Computed values

DFT-PBEsol run on orthorhombic Li4C2PN3 (No. 38), uniaxial strain ∥ [001]: -1.2% finished: longest distance from C to its first shell of neighbours = 1.244 Å, mean transverse strain = 0.548 %
DFT-PBE run on orthorhombic Si5C3Ge2 (No. 44), uniaxial strain ∥ [001]: +3% finished: longest distance from C to its first shell of neighbours = 1.951 Å, mean transverse strain = -0.709 %
DFT (r2SCAN) run on Ta5NbC6 (C2/m), +1.6% uniaxial strain along [100] finished: longest distance from C to its first shell of neighbours = 2.265 Å, mean transverse strain = -0.397 %
DFT-PBEsol run on orthorhombic Ta2W3CN4 (No. 38), uniaxial strain ∥ [001]: -0.5% finished: longest distance from C to its first shell of neighbours = 2.220 Å, mean transverse strain = 0.112 %
DFT-PBEsol run on Nb3VC2N2 (Cm), -1% uniaxial strain along [001] finished: longest distance from C to its first shell of neighbours = 2.277 Å, mean transverse strain = 0.317 %
DFT (r2SCAN) run on GeSi2C2Sn (Imm2), at 3 GPa finished: longest distance from C to its first shell of neighbours = 2.010 Å, change in volume = -2.213 %
DFT-PBEsol run on monoclinic TaNbC2 (No. 8), uniaxial strain ∥ [001]: +1% finished: longest distance from C to its first shell of neighbours = 2.247 Å, mean transverse strain = -0.252 %
DFT-PBEsol run on orthorhombic YRe2SiC (No. 63), uniaxial strain ∥ [100]: -0.75% finished: longest distance from C to its first shell of neighbours = 1.931 Å, mean transverse strain = 0.246 %